Computed values

baddeleyite-type hafnium oxide, calcium-magnesium pair (Ca_Hf–Mg_Hf) by hybrid DFT (HSE06) (remark: the host may rearrange around Ca_Hf–Mg_Hf(0)) -> metastable (0/−1) acceptor level above the valence band 1.42 eV, metastable (0/−1) acceptor level below the conduction band 4.27 eV